Computed values

rhombohedral AgFe(CO3)2 (space group R-3, no. 148) by r2SCAN+U => highest phonon frequency 1519 cm-1, highest longitudinal phonon frequency at gamma 1503 cm-1, mean phonon frequency 540 cm-1, Debye temperature of the mean phonon frequency 1037 K, widest phonon gap 281 cm-1, zero point energy 100.5 meV/atom
orthorhombic Ba2In2O5 (space group Pmm2, no. 25) by r²SCAN => static dielectric constant 16